{"formula": "Ag3 Cu1", "sg": "P4/mmm", "xc": "DFT (LDA)", "remark": "doubtful", "mean Fermi velocity [10⁵ m/s]": 9.975}